α-cristobalite SiO2(101) with 4.9 single silanols per nm², reaction O-InMe2* + O3 → O-InMe(CH2-OOOH)* (oxidant's insertion; following O-H* + InMe3 → O-InMe2* + CH4; the grafted In is bonded to one O and one OH of the surface), 1.63 nm² cell / RPBE//r²SCAN+rVV10 (remark: not checked against measurements; an electron probably moves on adsorption; the surface has already gained unpaired spins) / adsorption energy before reaction (negative if bound): 0.20 eV
clean Si(001)-2×1 at an in-plane strain of −3.0%, reaction AsH3(g) → AsH2* + H* (dissociative adsorption) at the two atoms of one dimer (bare Si and bare Si), A = 2.22 nm² per surface cell / rev-vdW-DF2//r²SCAN+rVV10 (remark: not checked against measurements) / adsorption energy before reaction (negative if bound): -0.85 eV / reaction energy (from the separated reactants to the product): -2.22 eV